1. Zr₂CuRh in Cmmm, 2:2 superlattice: r2SCAN magnetic moment 0.08 μB per atom